## LiAcSe2 [R-3m, no. 166]
r2SCAN results
formation energy: -1.95 eV per atom